## hexagonal gallium(III) sulfide, 600 K
DFT-r2SCAN results
ω at 50% κph accumulation (100 nm grains): 46 cm⁻¹
ω at 90% κph accumulation (100 nm grains): 84 cm⁻¹

## RuSbO₄ (No. 109), 300 K
DFT-r2SCAN results
ω at 50% κph accumulation (100 nm grains): 127 cm⁻¹
ω at 90% κph accumulation (100 nm grains): 261 cm⁻¹

## Hf₂N₂S (No. 164), 600 K
DFT-r2SCAN results
ω at 50% κph accumulation (100 nm grains): 110 cm⁻¹
ω at 90% κph accumulation (100 nm grains): 298 cm⁻¹

## Ag₂In₂SiS₆ (No. 9), 300 K
DFT-r2SCAN results
ω at 50% κph accumulation (100 nm grains): 22 cm⁻¹
ω at 90% κph accumulation (100 nm grains): 135 cm⁻¹

## AgTaWO₆ (No. 146), 300 K
DFT-r2SCAN results
ω at 50% κph accumulation (100 nm grains): 111 cm⁻¹
ω at 90% κph accumulation (100 nm grains): 329 cm⁻¹

## AlSiTe₃ (No. 162), 600 K
r2SCAN+rVV10 results
ω at 50% κph accumulation (100 nm grains): 52 cm⁻¹
ω at 90% κph accumulation (100 nm grains): 86 cm⁻¹

## BaCaSn (No. 129), 300 K
DFT-r2SCAN results
ω at 50% κph accumulation (100 nm grains): 59 cm⁻¹
ω at 90% κph accumulation (100 nm grains): 169 cm⁻¹

## PdNb2O6 (C2/c), at 300 K
DFT-r2SCAN results
ω at 50% κph accumulation (100 nm grains): 83 cm⁻¹
ω at 90% κph accumulation (100 nm grains): 248 cm⁻¹

## molysite (FeCl3) (R-3), at 600 K
r2SCAN+U+rVV10 results
ω at 50% κph accumulation (100 nm grains): 53 cm⁻¹
ω at 90% κph accumulation (100 nm grains): 139 cm⁻¹

## lanthanum yttrium oxide (LaYO₃) (No. 11), 300 K
DFT-r2SCAN results
ω at 50% κph accumulation (100 nm grains): 72 cm⁻¹
ω at 90% κph accumulation (100 nm grains): 270 cm⁻¹

## Zn₂GeSiP₄ (No. 82), 300 K
DFT-r2SCAN results
ω at 50% κph accumulation (100 nm grains): 79 cm⁻¹
ω at 90% κph accumulation (100 nm grains): 158 cm⁻¹

## Sr3TiGe2O9 (P-3m1), at 300 K
DFT-r2SCAN results
ω at 50% κph accumulation (100 nm grains): 140 cm⁻¹
ω at 90% κph accumulation (100 nm grains): 350 cm⁻¹

## Y₂Ti₂O₅Se₂ (No. 139), 600 K
DFT-r2SCAN results
ω at 50% κph accumulation (100 nm grains): 102 cm⁻¹
ω at 90% κph accumulation (100 nm grains): 352 cm⁻¹

## chalcopyrite-type BeSiP₂, 600 K
DFT-r2SCAN results
ω at 50% κph accumulation (100 nm grains): 150 cm⁻¹
ω at 90% κph accumulation (100 nm grains): 250 cm⁻¹

## Ba3SiS5 (I4/mcm), at 300 K
r2SCAN+rVV10 results
ω at 50% κph accumulation (100 nm grains): 46 cm⁻¹
ω at 90% κph accumulation (100 nm grains): 175 cm⁻¹

## Zn₂TiF₈ (No. 12), 300 K
DFT-r2SCAN results
ω at 50% κph accumulation (100 nm grains): 66 cm⁻¹
ω at 90% κph accumulation (100 nm grains): 286 cm⁻¹